## calcium magnesium selenide (CaMg$_{2}$Se$_{3}$) (space group Immm)
r²SCAN + spin-orbit coupling results
energy separation between the VBM and the split-off band: 0.39 eV
spin-splitting energy ΔE (VB): 0.00 meV
valence-band spin-splitting strength α$_{v}$: 0.00 eV Å
spin splitting Δ$_{CB}$: 0.00 meV
conduction-band spin-splitting coefficient α: 0.00 eV Å

## magnesium scandium sulfide (MgSc$_{2}$S$_{4}$) (space group Fd-3m)
r²SCAN + spin-orbit coupling results
energy separation between the VBM and the split-off band: 0.092 eV
spin-splitting energy ΔE (VB): 0.00 meV
valence-band spin-splitting strength α$_{v}$: 0.00 eV Å
spin splitting Δ$_{CB}$: 0.00 meV
conduction-band spin-splitting coefficient α: 0.00 eV Å

## magnesium zirconium nitride (MgZrN$_{2}$) (space group I4$_{1}$/amd)
r²SCAN + spin-orbit coupling results
energy separation between the VBM and the split-off band: 0.063 eV
spin-splitting energy ΔE (VB): 0.00 meV
valence-band spin-splitting strength α$_{v}$: 0.00 eV Å
spin splitting Δ$_{CB}$: 0.00 meV
conduction-band spin-splitting coefficient α: 0.00 eV Å

## TiFeRuGe (space group F-43m)
r²SCAN + spin-orbit coupling results
energy separation between the VBM and the split-off band: 0.011 eV
spin-splitting energy ΔE (VB): 0.00 meV
spin splitting Δ$_{CB}$: 0.00 meV

## La2Zr2O7 (space group Fd-3m)
r²SCAN + spin-orbit coupling results
energy separation between the VBM and the split-off band: 0.076 eV
spin-splitting energy ΔE (VB): 0.00 meV
valence-band spin-splitting strength α$_{v}$: 0.00 eV Å
spin splitting Δ$_{CB}$: 0.00 meV
conduction-band spin-splitting coefficient α: 0.00 eV Å

## beryllium selenide (BeSe) (space group P-3m1)
r²SCAN + spin-orbit coupling results
energy separation between the VBM and the split-off band: 0.43 eV
spin-splitting energy ΔE (VB): 0.00 meV
valence-band spin-splitting strength α$_{v}$: 0.00 eV Å
spin splitting Δ$_{CB}$: 0.00 meV
conduction-band spin-splitting coefficient α: 0.00 eV Å

## half-Heusler TiIrAs (space group F-43m)
r²SCAN + spin-orbit coupling results
energy separation between the VBM and the split-off band: 0.56 eV
spin-splitting energy ΔE (VB): 0.00 meV
spin splitting Δ$_{CB}$: 0.00 meV

## lithium aluminum nitride (Li$_{3}$AlN$_{2}$) (space group Ia-3)
r²SCAN + spin-orbit coupling results
energy separation between the VBM and the split-off band: 0.016 eV
spin-splitting energy ΔE (VB): 0.00 meV
valence-band spin-splitting strength α$_{v}$: 0.00 eV Å
spin splitting Δ$_{CB}$: 0.00 meV
conduction-band spin-splitting coefficient α: 0.00 eV Å

## Be$_{2}$Sn$_{2}$As$_{3}$P (space group C2)
r²SCAN + spin-orbit coupling results
energy separation between the VBM and the split-off band: 0.27 eV
spin-splitting energy ΔE (VB): 8 meV
valence-band spin-splitting strength α$_{v}$: 0.40 eV Å
spin splitting Δ$_{CB}$: 5 meV

## hexagonal BaBr$_{2}$ (space group P-62m)
r²SCAN + spin-orbit coupling results
energy separation between the VBM and the split-off band: 0.54 eV
spin-splitting energy ΔE (VB): 0.00 meV
spin splitting Δ$_{CB}$: 0.00 meV

## Cs$_{3}$BrCl$_{2}$ (space group P-3m1)
r²SCAN + spin-orbit coupling results
energy separation between the VBM and the split-off band: 0.42 eV
spin-splitting energy ΔE (VB): 0.00 meV
valence-band spin-splitting strength α$_{v}$: 0.00 eV Å
spin splitting Δ$_{CB}$: 0.00 meV
conduction-band spin-splitting coefficient α: 0.00 eV Å

## ordered Mg$_{0.5}$Zn$_{0.5}$S (space group Pmn2$_{1}$)
r²SCAN + spin-orbit coupling results
energy separation between the VBM and the split-off band: 0.064 eV
spin-splitting energy ΔE (VB): 0.00 meV
valence-band spin-splitting strength α$_{v}$: 0.05 eV Å
spin splitting Δ$_{CB}$: 0.00 meV

## calcium yttrium selenide (CaY$_{2}$Se$_{4}$) (space group Imma)
r²SCAN + spin-orbit coupling results
energy separation between the VBM and the split-off band: 0.40 eV
spin-splitting energy ΔE (VB): 0.00 meV
valence-band spin-splitting strength α$_{v}$: 0.00 eV Å
spin splitting Δ$_{CB}$: 0.00 meV
conduction-band spin-splitting coefficient α: 0.00 eV Å

## calcium selenide (CaSe) (space group R3m)
r²SCAN + spin-orbit coupling results
energy separation between the VBM and the split-off band: 0.35 eV
spin-splitting energy ΔE (VB): 0.00 meV
spin splitting Δ$_{CB}$: 0.00 meV

## Cs3SrMg2Cl9 (space group P-3m1)
r²SCAN + spin-orbit coupling results
energy separation between the VBM and the split-off band: 0.065 eV
spin-splitting energy ΔE (VB): 0.00 meV
valence-band spin-splitting strength α$_{v}$: 0.00 eV Å
spin splitting Δ$_{CB}$: 0.00 meV
conduction-band spin-splitting coefficient α: 0.00 eV Å

## copper gold aluminum telluride (CuAuAl$_{2}$Te$_{4}$) (space group I-4)
r²SCAN + spin-orbit coupling results
energy separation between the VBM and the split-off band: 0.47 eV
spin-splitting energy ΔE (VB): 0.00 meV
valence-band spin-splitting strength α$_{v}$: 0.17 eV Å
spin splitting Δ$_{CB}$: 0.00 meV
conduction-band spin-splitting coefficient α: 0.08 eV Å

## cesium rubidium potassium fluoride (CsRb$_{4}$K$_{3}$F$_{8}$) (space group R-3m)
r²SCAN + spin-orbit coupling results
energy separation between the VBM and the split-off band: 0.17 eV
spin-splitting energy ΔE (VB): 0.00 meV
valence-band spin-splitting strength α$_{v}$: 0.00 eV Å
spin splitting Δ$_{CB}$: 0.00 meV
conduction-band spin-splitting coefficient α: 0.00 eV Å

## Cu2HgI3Cl (space group Cm)
r²SCAN + spin-orbit coupling results
energy separation between the VBM and the split-off band: 0.25 eV
spin-splitting energy ΔE (VB): 9 meV
valence-band spin-splitting strength α$_{v}$: 0.13 eV Å
spin splitting Δ$_{CB}$: 0.00 meV
conduction-band spin-splitting coefficient α: 0.29 eV Å

## magnesium zinc sulfide (MgZn$_{2}$S$_{3}$) (space group Cmc2$_{1}$)
r²SCAN + spin-orbit coupling results
energy separation between the VBM and the split-off band: 0.062 eV
spin-splitting energy ΔE (VB): 0.00 meV
spin splitting Δ$_{CB}$: 0.00 meV

## barium calcium sulfide (BaCa$_{2}$S$_{3}$) (space group P-3m1)
r²SCAN + spin-orbit coupling results
energy separation between the VBM and the split-off band: 0.11 eV
spin-splitting energy ΔE (VB): 0.00 meV
valence-band spin-splitting strength α$_{v}$: 0.00 eV Å
spin splitting Δ$_{CB}$: 0.00 meV
conduction-band spin-splitting coefficient α: 0.00 eV Å

## cubic Ca$_{3}$PCl$_{3}$
r²SCAN + spin-orbit coupling results
energy separation between the VBM and the split-off band: 0.038 eV
spin-splitting energy ΔE (VB): 0.00 meV
valence-band spin-splitting strength α$_{v}$: 0.00 eV Å
conduction-band split-off energy: 0.00 eV
spin splitting Δ$_{CB}$: 0.00 meV

## Cs$_{2}$GeF$_{6}$ (space group Fm-3m)
r²SCAN + spin-orbit coupling results
energy separation between the VBM and the split-off band: 0.032 eV
spin-splitting energy ΔE (VB): 0.00 meV
valence-band spin-splitting strength α$_{v}$: 0.00 eV Å
spin splitting Δ$_{CB}$: 0.00 meV
conduction-band spin-splitting coefficient α: 0.00 eV Å

## LiGaSeS (space group Cc)
r²SCAN + spin-orbit coupling results
energy separation between the VBM and the split-off band: 0.25 eV
spin-splitting energy ΔE (VB): 4 meV
valence-band spin-splitting strength α$_{v}$: 0.14 eV Å
spin splitting Δ$_{CB}$: 0.00 meV
conduction-band spin-splitting coefficient α: 0.12 eV Å

## vacancy-ordered double perovskite K$_{2}$PdCl$_{6}$
r²SCAN + spin-orbit coupling results
energy separation between the VBM and the split-off band: 0.068 eV
spin-splitting energy ΔE (VB): 0.00 meV
valence-band spin-splitting strength α$_{v}$: 0.00 eV Å
spin splitting Δ$_{CB}$: 0.00 meV
conduction-band spin-splitting coefficient α: 0.00 eV Å